Computed values

As<sub>4</sub>W<sub>5</sub> (I4/m, #87) by DFT (r2SCAN) → bulk modulus B 184 GPa
KNaGeF6 (Pnma) by DFT (r2SCAN) → V<sub>zz</sub> at the K nucleus -1.38 ×10²¹ V/m², EFG asymmetry parameter η at the K site 0.64, absolute value of eQV_zz/h at the potassium nucleus 2.01 MHz, frequency of the uppermost K NQR line 1.07 MHz, V<sub>zz</sub> at the Na nucleus -0.78 ×10²¹ V/m², EFG asymmetry parameter η at the Na site 0.65
Au<sub>6</sub>HfMn (C2/m, #12) by DFT (r2SCAN) → hafnium 5d occupation number per atom 3.1, Hf 5d-band center vs. E<sub>F</sub> (occupied states) -3.41 eV, manganese 3d occupation number per atom 5.4, Mn 3d-band center vs. E<sub>F</sub> (occupied states) -3.65 eV, gold 5d occupation number per atom 9.7, Au 5d-band center vs. E<sub>F</sub> (occupied states) -4.97 eV
MgTaTi<sub>2</sub> (P4/mmm, #123) by DFT (r2SCAN) → magnetic moment per atom 0.0 μ_B/atom